{"compound": "amorphous SiO2 surface with an OH density of 4.1 nm⁻²", "system": "reaction O-H* + MoF6 → O-MoF5* + HF at a full inhibitor layer of acetic acid (bound by AcOH + OH* → C2H3O2* + H2O; 3.4 per nm²), less one molecule per cell,, lateral cell area 1.45 nm², under 10 Pa of gas", "method": "transition-state theory on HSE06-D3(BJ)//r²SCAN+rVV10", "remark": "not checked against measurements; one patch of a glass that a learned potential made; the slab has a lower form; with estimated vibrations", "log10 of the rate constant of the reaction from the adsorbed state in s⁻¹ (400 °C)": 7.1}